The (100) surface of FeB-type HfSi (Pnma) (6.8 Å slab) was studied in PBE, where its DOS within ~0.2 eV of E$_F$ equals 0.434 states/eV per atom.
Within r²SCAN+SOC, the (11$\bar{2}$0) surface of TaW$_2$N$_3$ (P$\bar{6}$m2) (5.8 Å slab) is found to have a DOS within ~0.2 eV of E$_F$ of 0.453 states/eV per atom.
Within PBE, AuGaAl (F$\bar{4}$3m) is found to have a DOS within ~0.2 eV of E$_F$ of 0.302 states/eV per atom, an average electron speed at the Fermi level of 11.15 10⁵ m/s, a Hill shear modulus of 26.18 GPa, a Young's modulus E in the Hill approximation of 71.49 GPa, a stiffness matrix element C11 of 109.8 GPa and a stiffness matrix element C12 of 77.59 GPa.
Within PBE, a (10-10) film of NiTe2 (about 10 Å thick) is found to have a DOS within ~0.2 eV of E$_F$ of 0.544 states/eV per atom.